Computed values

Mg2Sc2Nb in I4/mmm / PET-MAD-S 1.6 (machine-learned potential) / mean atomic volume 22 Å3/atom
MgPtGa in P-6m2 / PBEsol / E_f -0.7 eV/atom
VCr2CoRh4 in I4/mmm, at 3 GPa / PBEsol+DMFT / largest long-lived d-shell local moment in the paramagnetic state 1.327 Bohr magnetons / largest instantaneous d-shell magnetic moment 2.461 Bohr magnetons / QP mass enhancement 1.992
Ag2CuPTe4 in I-4 / HSE06 / calculated min. direct gap 0.527 eV